DFT results

r²SCAN ΔSCF run on low-density amorphous InGaZnO₄ (4.75 g/cm³), O atom (neighbours Ga at 1.85 Å (which has 4 O), Ga at 1.89 Å (3 O), In at 2.21 Å (5 O), In at 2.58 Å (5 O); 3.02 Å from the defect) at interstitial H (charge -1; as H on metal; nearest metals Ga at 1.5 Å, Ga at 3.2 Å and In at 4.0 Å) (remark: not checked against measurements; a learned potential made the glass; usually not the lowest form at this charge; without the cell's charged background, about 0.2 eV higher per unit of positive charge) finished: O 1s XPS binding energy shift vs. the mean over O atoms in the defect-free film = 0.19 eV
PBEsol ΔSCF on r²SCAN geometries run on alpha-quartz SiO2 (P3221), Sn on Si's site, charge 0, atom: O with 1 Si at 1.61 Å and 1 Sn at 1.91 Å, 1.9 Å from the defect (remark: such values missed their lab check) finished: binding-energy shift of the O 1s photoemission peak from its position in the defect-free material = -0.52 eV
PBEsol ΔSCF on r²SCAN+rVV10 geometries run on amorphous Al₂O₃ surface at a coverage of 7.2 OH per nm², O atom (bonded to C and Hf; accepting an H bond from O; one of 2 alike) of intact adsorbed Hf(OMe)4, surface coverage 0.90 nm⁻² (remark: not checked against measurements; one small patch, and a learned potential made the glass; the surface is metastable, as it has a lower form; partly dissociated, with a bond stretched by over 18%; a bond of the surface opens) finished: O 1s binding energy shift relative to O bonded to C and Hf in gas-phase Hf(OMe)4 = -1.09 eV
HSE06 ΔSCF run on amorphous HfO2 on amorphous In2O3, O atom (bonded to 3 Hf at 1.99 to 2.14 Å; 5.3 Å into the amorphous HfO2 from the interface) in a stack (remark: atoms' shifts narrowly missed their lab check; one small model of the interface; includes this model's interface dipole) finished: O 1s binding energy shift relative to the average inside the amorphous In₂O₃ = 0.50 eV
HSE06 ΔSCF run on HfO₂ on SiO₂/Si(001), O atom (bonded to 1 Si at 1.61 Å and 1 Hf at 1.89 Å with an angle of 133°; 1.8 Å into the amorphous HfO2 from the SiO2/HfO2 interface nearest the channel's lower face) in a stack (remark: atoms' shifts narrowly missed their lab check; one small model of the interface; includes this model's interface dipole) finished: O 1s CLS (ref. mean BE inside a-SiO₂ on the upper channel surface) = -0.70 eV
HSE06 ΔSCF on r²SCAN geometries run on In-Ga-Zn oxide (amorphous, 1:1:2 metal atomic ratio), O atom (neighbours Ga at 1.83 Å (which has 4 O), Ga at 1.84 Å (4 O), In at 2.21 Å (6 O)), quenched, defect-free, sample ID 1 (remark: not checked against measurements; a learned potential made the glass) finished: O 1s XPS binding energy shift vs. the mean over O atoms in the defect-free film = 0.51 eV
HSE06 ΔSCF on r²SCAN geometries run on monoclinic ZrO₂, O-Si pair (Oᵢ–Si_Zr), charge -2, on the O site with 3 Zr at 2.05 to 2.16 Å, atom: O with 3 Zr at 2.05 to 2.34 Å and 4 O at 2.44 to 2.65 Å, part of the defect (remark: such values missed their lab check) finished: O 1s BE shift referenced to the mean over O sites in the pristine host = -1.22 eV
r²SCAN ΔSCF run on amorphous oxide of Ga and Zn in the atomic ratio 2:1, O atom (neighbours Ga at 1.90 Å (which has 5 O), Ga at 1.91 Å (3 O), Zn at 1.95 Å (4 O); 2.38 Å from the defect) at an O vacancy holding one H (charge -1; as H on metal; the missing O was bonded to 2 Ga and 1 Zn; nearest metals Ga at 1.4 Å, Zn at 1.5 Å, Ga at 2.1 Å, Zn at 3.1 Å and Ga at 3.3 Å) (remark: not checked against measurements; a learned potential made the glass; metals trap two of the electrons, and in HSE06 such forms are almost never as stable as charge +1; without the cell's charged background, about 0.2 eV higher per unit of positive charge) finished: O 1s XPS binding energy shift vs. the mean over O atoms in the defect-free film = -0.84 eV
PBEsol ΔSCF on r²SCAN geometries run on ZrSiO₄ (I4₁/amd, tetragonal), H-H pair (Hᵢ–Hᵢ), charge 0, atom: O with 1 Si at 1.63 Å and 2 Zr at 2.16 to 2.25 Å, 2.2 Å from the defect (remark: such values missed their lab check) finished: binding-energy shift of the O 1s photoemission peak from its position in the defect-free material = 0.12 eV
HSE06 ΔSCF run on amorphous HfO2 on amorphous Al2O3, O atom (bonded to 3 Al at 1.80 to 1.86 Å; 4.1 Å from the defect's centre; 2.8 Å into the amorphous Al2O3 from the interface) at interstitial H (charge -1; 0.1 Å into the amorphous HfO2 from the interface) in a stack (remark: atoms' shifts narrowly missed their lab check; one small model of the interface; includes a wider rearrangement of the stack) finished: defect-induced shift in the O 1s binding energy of the same atom = -0.11 eV